BaBe2N2 (I4/mcm), (001) surface by r²SCAN+rVV10 -> ionisation energy 1.30 eV